Benchmark for α-BeBr2

Formation energy: calculated: PET-OMATPES (a learned potential that was trained on r2SCAN), at its own relaxed structure and not DFT's -1.183 eV/atom; OFR2 -1.05 eV/atom; r2SCANh -1.191 eV/atom; PBE+D3(BJ) -1.178 eV/atom; HSE06 -1.167 eV/atom; rev-vdW-DF2 -1.254 eV/atom; HSEsol -1.153 eV/atom; LDA -0.994 eV/atom; rVV10 -0.975 eV/atom; PBEsol -1.012 eV/atom; MACE-MPA-0 (a learned potential that was trained on PBE), at its own relaxed structure and not DFT's -1.046 eV/atom; PBE0 -1.164 eV/atom; r²SCAN -1.162 eV/atom; PBE -1.043 eV/atom | experiment: -356 kJ/mol, or -1.23 eV/atom (formation enthalpy, 298 K); -353.5 kJ/mol, or -1.221 eV/atom (formation enthalpy, 298.15 K); -84.5 kcal/mol, or -1.22 eV/atom (formation enthalpy, 298 K); -353.7 kJ/mol, or -1.222 eV/atom (formation enthalpy, 298 K)
Density: calculated: PBE+D3(BJ) 3.554 g/cm³; r2SCAN+D3(BJ) 3.539 g/cm³; r2SCAN+rVV10 3.57 g/cm³; HSE06+D3 3.61 g/cm³ | experiment: 3.465 g/cm³ (orthorhombic, 298 K); 3.47 g/cm³ (orthorhombic); 3460 kg/m³, or 3.46 g/cm³ (293 K); 3.5 g/cm³ (298 K)